Computed values

Zr4Co3NiBi4 in P-43m; MACE-MPA-0 (machine-learned potential); G_Hill: 66.40 GPa; Young's modulus E in the Hill approximation: 172.3 GPa; frequency of the highest optical mode at Γ in the computed cell: 244.4 cm-1; formation energy referenced to the F-43m phases of ZrNiBi and ZrCoBi: -2.738 meV/atom; ν_VRH: 0.297; isotropic aggregate V_P: 4.825 km/s
ZnVO3 in P-1; GGA-PBEsol; G_Hill: 24.71 GPa; Young's modulus E in the Hill approximation: 64.86 GPa; maximum local spin moment: 0.770 μ_B; ν_VRH: 0.312; isotropic aggregate V_P: 4.763 km/s; shear sound speed (polycrystalline): 2.489 km/s
WS2O in Cmme; vdW-DF3-opt1; G_Hill: 27.60 GPa; Young's modulus E in the Hill approximation: 68.86 GPa; ν_VRH: 0.247; isotropic aggregate V_P: 4.120 km/s; shear sound speed (polycrystalline): 2.387 km/s; θ_D from the mean sound velocity: 278.9 K
Mg3CdS4 in P-43m; r²SCAN; G_Hill: 20.05 GPa; Young's modulus E in the Hill approximation: 54.10 GPa; formation energy referenced to the F-43m phases of CdS and MgS: -0.136 meV/atom; ν_VRH: 0.349; isotropic aggregate V_P: 5.570 km/s; shear sound speed (polycrystalline): 2.680 km/s